YPdIn (#189) by r2SCAN -> one-dimensional r.m.s. amplitude of vibration of yttrium atoms at 0 K 0.042 Å, one-dimensional r.m.s. amplitude of vibration of palladium atoms at 0 K 0.041 Å, one-dimensional r.m.s. amplitude of vibration of indium atoms at 0 K 0.039 Å
β-K2CO3 (C2/c) by r2SCAN (remark: has imaginary modes) -> minimum phonon frequency (negative if imaginary) -34 1/cm, ω_max 1513 1/cm, highest Γ-point LO phonon wavenumber 1513 1/cm
TbNbO₄ (#15) by r2SCAN -> average on-site force constant of Tb 219 N/m, average on-site force constant of Nb 602 N/m, average on-site force constant of O 223 N/m
alpha-YSF, for T = 600 K by r2SCAN -> κL along a 2.9 W m-1 K-1, lattice thermal conductivity along the b axis 2.9 W m-1 K-1, LTC along the c-axis 2.3 W m-1 K-1
K₂Au₂P₂Se₆ (#12) by r2SCAN+rVV10 (remark: has imaginary modes) -> minimum phonon frequency (negative if imaginary) -9 1/cm, ω_max 511 1/cm
Y2Si2O7 (P21/m) by r2SCAN (remark: without LO-TO splitting) -> highest-frequency Γ mode without LO–TO splitting 1082 1/cm
LuCuO2 (P63/mmc), holes by HSE06 + SOC -> maximum S²σ/τ at 300 K 34 ×10¹⁰ W/(m K² s), maximum S²σ/τ at 600 K 61 ×10¹⁰ W/(m K² s), maximum S²σ/τ at 900 K 79 ×10¹⁰ W/(m K² s)
ordered Mg₀.₅Zn₀.₅O (#166) by r2SCAN -> mean phonon frequency ⟨ω⟩ for Mg atoms 340 1/cm, mean phonon frequency ⟨ω⟩ for Zn atoms 177 1/cm, mean phonon frequency ⟨ω⟩ for O atoms 412 1/cm
Ag₂HgSiSe₄ (#121), holes in the valence band by r2SCAN + SOC (remark: The undoped crystal's own electrons and holes change the coefficient by 10 μV/K or more up to 10¹⁹ per cm³ at 600 K and up to 10²⁰ at 900 K, and the second set's often at heavier doping and lower temperature too. Those values, of which some even have their sign reversed, hang on the gap, and on giving electrons and holes the same relaxation time. r2SCAN usually makes a gap too narrow. HSE06 gives these bands a gap of 0.94 eV) -> thermopower at 300 K for a doping level of 1e+18 cm⁻³ 583 μV/K, thermopower at 300 K for a doping level of 1e+19 cm⁻³ 386 μV/K, thermopower at 300 K for a doping level of 1e+20 cm⁻³ 193 μV/K, thermopower at 300 K for a doping level of 1e+21 cm⁻³ 64 μV/K
CaSbAsO6 (P-31c) by r2SCAN -> ω_max 734 1/cm, highest Γ-point LO phonon wavenumber 734 1/cm, average phonon wavenumber 411 1/cm, Debye temperature from the mean phonon frequency 788 K, largest phonon DOS gap 35 1/cm, ZPE 76.4 meV per atom
ScNbIr₂Sb₂ (#31) by r2SCAN + SOC (remark: The undoped crystal's own electrons and holes change the coefficient by 10 μV/K or more up to 10¹⁸ per cm³ at 600 K and up to 10¹⁹ at 900 K, and the second set's often at heavier doping and lower temperature too. Those values, of which some even have their sign reversed, hang on the gap, and on giving electrons and holes the same relaxation time. HSE06 gives these bands a gap of 0.94 eV) -> intrinsic c-axis conductivity per unit relaxation time (σc/τ) at T = 300 K 6.8e-05 ×10¹⁸ per Ω m s, intrinsic c-axis conductivity per unit relaxation time (σc/τ) at T = 600 K 0.037 ×10¹⁸ per Ω m s, intrinsic c-axis conductivity per unit relaxation time (σc/τ) at T = 900 K 0.38 ×10¹⁸ per Ω m s
monazite-type YPO₄, free carriers (electrons) by HSE06 + SOC -> thermopower at 300 K for a doping level of 1e+18 cm⁻³ -580 μV/K, thermopower at 300 K for a doping level of 1e+19 cm⁻³ -384 μV/K, thermopower at 300 K for a doping level of 1e+20 cm⁻³ -204 μV/K, thermopower at 300 K for a doping level of 1e+21 cm⁻³ -85 μV/K
La6ZnGe2S14 (P3) by r2SCAN (remark: signs depend on the cell's orientation) -> piezoelectric strain constant d11 1.7 pC/N, piezoelectric strain constant d14 0.5 pC/N, piezoelectric strain constant d15 3.5 pC/N, piezoelectric strain constant d22 1.6 pC/N, piezoelectric strain constant d31 7.6 pC/N, piezoelectric strain constant d33 -17.4 pC/N
Y2ZnSe4 (Fd-3m), holes by r2SCAN + SOC (remark: The undoped crystal's own electrons and holes change the coefficient by 10 μV/K or more up to 10¹⁸ per cm³ at 600 K and up to 10¹⁹ at 900 K, and the second set's often at heavier doping and lower temperature too. Those values, of which some even have their sign reversed, hang on the gap, and on giving electrons and holes the same relaxation time. r2SCAN usually makes a gap too narrow. HSE06 gives these bands a gap of 0.91 eV) -> thermopower at 300 K for a doping level of 1e+18 cm⁻³ 500 μV/K, thermopower at 300 K for a doping level of 1e+19 cm⁻³ 304 μV/K, thermopower at 300 K for a doping level of 1e+20 cm⁻³ 129 μV/K, thermopower at 300 K for a doping level of 1e+21 cm⁻³ 37 μV/K
CaB₄O₆F₂ (#2) by r2SCAN -> cV(298 K) 0.826 J g⁻¹ K⁻¹
CaUO4 (R-3m) by r2SCAN -> E_form -3.48 eV per atom [measured: formation enthalpy -1998.3 kJ/mol (298 K)]
NZP-type RbTi₂(PO₄)₃, for T = 300 K by r2SCAN -> frequency at which the normalised accumulated lattice thermal conductivity for 100 nm crystallites reaches 50% 135 1/cm, frequency at which the normalised accumulated lattice thermal conductivity for 100 nm crystallites reaches 90% 376 1/cm
Sr₂ScAlS₅ (#36), holes in the valence band by r2SCAN + SOC -> thermopower at 600 K for a doping level of 1e+18 cm⁻³ 686 μV/K, thermopower at 600 K for a doping level of 1e+19 cm⁻³ 489 μV/K, thermopower at 600 K for a doping level of 1e+20 cm⁻³ 297 μV/K, thermopower at 600 K for a doping level of 1e+21 cm⁻³ 137 μV/K
CaRhAsO₆ (#163) by HSE06 -> optical permittivity ε_opt 6.53, RI 2.56, birefringence δ 0.951, reflectivity below the band gap 0.191, αe 16.9 Å³ per formula unit
BaLa₂O₄ (#227) by r2SCAN -> mean phonon frequency ⟨ω⟩ for Ba atoms 99 1/cm, mean phonon frequency ⟨ω⟩ for La atoms 137 1/cm, mean phonon frequency ⟨ω⟩ for O atoms 311 1/cm
Zr₄N₅ (#12) by r2SCAN -> phonon energy ħω below which 50% of the resistivity ρ(77 K) arises 17 meV
CaLaAl₃O₇ (#4), holes in the valence band by r2SCAN + SOC (remark: The holes are so heavy that they may hop rather than move in bands, which the calculation assumes) -> thermopower at 900 K for a doping level of 1e+18 cm⁻³ 835 μV/K, thermopower at 900 K for a doping level of 1e+19 cm⁻³ 637 μV/K, thermopower at 900 K for a doping level of 1e+20 cm⁻³ 439 μV/K, thermopower at 900 K for a doping level of 1e+21 cm⁻³ 242 μV/K
Na₄NiTeO₆ (#2) by r2SCAN+U -> cV(298 K) 0.633 J g⁻¹ K⁻¹
zinc-blende InP (F-43m), electrons by r2SCAN + SOC -> maximum S²σ/τ at 900 K for abs(S) ≥ 100 μV/K 5.8 ×10¹⁰ W/(m K² s)